Calculated properties

formula & space group & case & theory & remark & result \\
\hline
Al$_5$AsPSb$_3$ & Imm2 & - & r2SCAN+D3(BJ) & - & volume 25.8 Å³ per atom \\
MgVI4 & R-3m & +3.6% uniaxial strain along [11-20], other dimensions held & r2SCAN+D3(BJ) & - & lowest zone-center optical phonon frequency (negative if imaginary) 15.98 cm⁻¹ \\
TiZnSi & Cmcm & - & PET-OMAD-S (machine-learned potential) & - & bulk modulus B 115 GPa \\
Br$_4$CuSr & I4/mcm & - & SevenNet-l3i5 (machine-learned potential) & - & single-crystal elastic constant C44 1.95 GPa; polycrystalline Poisson's ratio ν (Hill average) 0.412 \\
cadmium platinum arsenide CdPt$_{5}$As & No. 123 & - & LDA & - & density of states within about 0.2 eV of the Fermi energy 0.446 states/eV per atom \\
chalcopyrite MgSiAs2 & I-42d & - & PET-OMat-S+D3(BJ) (machine-learned potential) & - & volume 23.2 Å³ per atom \\
RuSi$_2$Ti$_2$ & Immm & ε$_{biax}$ = -0.8% in the (001) plane & r²SCAN & - & maximum distance from Ru to its first-shell neighbors 2.326 Å; strain component in the direction normal to (001) 0.463 % \\
famatinite-type AsCu$_3$Se$_4$ & - & - & PBEsol+D3(BJ) & - & density of states within about 0.2 eV of the Fermi energy 0.339 states/eV per atom \\
Ba$_2$Bi$_2$CuLi & P-6m2 & - & PET-MAD-S 1.6+D3(BJ) (machine-learned potential) & without LO-TO splitting & highest optical phonon frequency at Γ 359 cm⁻¹ \\
Ba$_2$CaTe$_3$ & P-3m1 & - & N12 & - & single-crystal elastic constant C13 23.39 GPa; single-crystal elastic constant C33 50.70 GPa; single-crystal elastic constant C44 24.54 GPa; polycrystalline Poisson's ratio ν (Hill average) 0.262; longitudinal sound speed in the polycrystalline material 3.347 km/s; transverse elastic wave velocity in the polycrystal 1.901 km/s \\
K$_2$O$_5$SSe & P1 & - & evGW0@r2SCAN & - & theoretical bandgap 7.53 eV \\
Ba$_2$Sb & I4/mmm & - & HSE & - & volume 43.8 Å³ per atom \\